quartz-type GeO₂, B substituting for Ge, total magnetic moment 2 μB for q = +1 and 1 μB for q = 0, metastable configuration at q = +1; DD-r2SCAN (remark: the same atoms are lower as another defect; such values missed their lab check); emission width at 0 K (electron capture at charge +1) 0.66 eV
4H-SiC, complex formed by Ga substituting for Si and vanadium substituting for Si, hk configuration on Si sites, total magnetic moment 0 μ_B for q = 0 and 1 μ_B for q = -1; DD-r2SCAN (remark: such values missed their lab check); emission width at 0 K (electron capture at charge 0) 0.42 eV; emission width at 0 K (hole capture at charge -1) 0.41 eV
hexagonal GaN, B–vacancy complex (B_Ga–Va_N), total magnetic moment 0 μB for q = +3 and 1 μB for q = +2; HISS (remark: one charge is never the lowest (negative U); such values missed their lab check); emission width at 0 K (electron capture at charge +3) 0.42 eV
cubic Y₂O₃, H at an interstitial site, total magnetic moment 1 μB for q = 0 and 0 μB for q = -1, metastable configuration at q = 0; HISS (remark: one charge is never the lowest (negative U); the host also self-traps holes; such values missed their lab check); emission width at 0 K (hole capture at charge -1) 0.54 eV